{"compound": "TaNF", "space_group": "C2, No. 5", "method": "DFT (r2SCAN)", "remark": "the magnetic order is undecided", "magnetic moment [μB per atom]": 0.0}
{"compound": "FeTiSiO5", "space_group": "C2/c, No. 15", "method": "r²SCAN+U", "computed least direct gap [eV]": 1.91}
{"compound": "Rb2PdI5", "space_group": "P4/mmm", "method": "hybrid DFT (HSE06)", "computed band gap [eV]": 0.1}
{"compound": "L12 Pt3Ga", "method": "DFT (r2SCAN)", "shear modulus [GPa]": 87, "Young's modulus [GPa]": 234}
{"compound": "(P2I4)(NH3)", "space_group": "P1, No. 1", "method": "r²SCAN+D4", "volume [Å³ per atom]": 27}
{"compound": "CsSiBS4", "space_group": "I-4, No. 82", "method": "DD-RSH-CAM with spin-orbit coupling", "computed excess of the least direct gap over the band gap by DD-RSH-CAM [eV]": 0.42}
{"compound": "K2NaIF2", "space_group": "P4/mmm", "method": "DFT (r2SCAN)", "density [g/cm³]": 3.18, "energy above competing phases [meV/atom]": 23}
{"compound": "Mn2RhCl6", "space_group": "Pnnm, No. 58", "method": "r²SCAN+rVV10", "largest altermagnetic splitting [eV]": 0.40, "mean altermagnetic splitting [eV]": 0.056, "lead of the best altermagnetic order over the best other [meV per magnetic atom]": 3.1}